Simulation summary

Crystal & Symmetry & Theory & Volume [Å³ per atom] \\
\hline
TaTi & #221 & optB88-vdW & 17.4 \\